Computed values

We ran r2SCAN on HfZr2N in Cmc21, no. 36 and found that its ε″ (interband, 3 eV) is 11 and its ε″ (interband, 5 eV) is 7.4.